Calculated properties

Compound & Symmetry & Case & Theory & Nearest-neighbour Si–Sb distance, charge state -2 [Å] & Si off-site displacement, q = -2 [Å] \\
\hline
rhombohedral Sb2Te3 & R-3m & Si on Te's site, on the 3a site with 6 Sb neighbours at a mean 3.17 Å & DD-RSH-CAM & 2.83 & 0.01 \\